Simulation summary

According to r2SCAN, ScIrSi in Pnma has a principal EFG component Vzz at the Sc site of -1.87 ×10²¹ V/m², an EFG asymmetry (Sc) of 0.05, a magnitude of CQ(Sc) of 9.95 MHz, a maximum scandium nuclear quadrupole resonance (NQR) frequency of 2.13 MHz, a principal EFG component Vzz at the Si site of 2.31 ×10²¹ V/m² and an EFG asymmetry (Si) of 0.11.

At the r2SCAN level, NiMo2Re2S8 in Imm2 shows a magnetic moment per atom of 0.00 Bohr magnetons per atom.

At the r2SCAN level, Ra3MgTa2O9 in P-3m1 shows an in-plane (ab) hole effective mass of 2.6 m0 and a mh* (∥ c) of 2.8 m0.

According to r2SCAN+rVV10, C11H15N5O3S in P21 has a mean Bader atomic volume of carbon of 7.4 Å^3, a mean Bader atomic volume of hydrogen of 5.4 Å^3, a mean Bader atomic volume of oxygen of 15.0 Å^3, a mean Bader atomic volume of nitrogen of 13.9 Å^3 and a mean Bader atomic volume of sulfur of 27.7 Å^3.

At the r2SCAN level, sudburyite (palladium antimonide) in P63/mmc shows a ⟨q_Bader⟩(Pd) of -0.40 e and a ⟨q_Bader⟩(Sb) of 0.40 e.

According to r2SCAN+rVV10, Li2TlBiCl6 in R-3 has an in-plane (ab) hole effective mass of 0.92 m0 and a mh* (∥ c) of 0.76 m0.

According to r2SCAN, Nb2O2(Se2O5)(SeO3)2 in Pc has an elastic modulus c11 of 94.0 GPa, an elastic modulus c12 of 5.4 GPa, an elastic modulus c13 of 25.3 GPa, an elastic modulus c22 of 67.9 GPa, an elastic modulus c23 of 8.7 GPa and an elastic modulus c33 of 100 GPa.

According to r2SCAN, Hf8Pd3Ag in P4/mmm has a mean Bader atomic volume of hafnium of 17.5 Å^3, a mean Bader atomic volume of palladium of 22.3 Å^3 and a mean Bader atomic volume of silver of 23.2 Å^3.